Simulation summary

Compound, Symmetry, System, Method, Remark, Energy relative to the P63/mmc structure [meV/atom]
palladium antimonide, F-43m, -, LDA (VWN), doubtful: it includes the strain energy of another functional's geometry, 481.8
boron nitride, Fmm2, -, LDA (VWN), doubtful: it includes the strain energy of another functional's geometry, 0.13
indium monosulfide, P-6m2, -, PBE+D3(BJ), -, -0.89
hcp magnesium, P6_3/mmc, hcp (A3) input geometry, TPSS, doubtful: it includes the strain energy of another functional's geometry, -7.45
cubic Heusler Mn3Ge, -, -, PET-OMat-S (machine-learned potential), -, -60.60
α-quartz silica, P3_221, -, non-SCC DFTB (tight binding), -, -28.69
zinc-blende GeC, F-43m, -, r2SCAN+rVV10, -, -504.9
copper, Fm-3m, -, EAM (force field), -, -3.93
rock salt zirconium nitride, Fm-3m, -, r2SCAN+rVV10, doubtful: it includes the strain energy of another functional's geometry, -43.36
indium monotelluride, Fm-3m, -, PBE+D3, doubtful, 8.43
iron(II) sulfide, Pnma, -, r2SCAN, doubtful: it includes the strain energy of another functional's geometry, 9.48
Pt1 Sb1, P6_3/mmc, wurtzite starting geometry, LAK, -, 86.89
WC-type niobium nitride, -, -, PET-OMat-S (machine-learned potential), -, -73.75
L12 MnZn3, Pm-3m, -, LDA, not the ground state; doubtful, -37.06
B1 strontium oxide, -, -, rigid-ion Morse (force field), -, -89.19
copper(II) selenide, P6_3mc, -, PET-MAD-S 1.6 (machine-learned potential), -, 0.37